According to optB88-vdW//r2SCAN+rVV10, the reaction O-H* + HfCp(NMe2)3 → O-Hf(NMe2)3* + CpH (HfCp(NMe2)3 = (cyclopentadienyl)tris(dimethylamido)hafnium) on hydroxylated monoclinic HfO2(-111), with 2.3 terminal OH and 2.3 bridging OH per nm² (1.31 nm² cell) (remark: not checked against measurements; the gaseous product is hardly bound there) has a reaction energy (from the separated reactants to the adsorbed products) of -1.55 eV.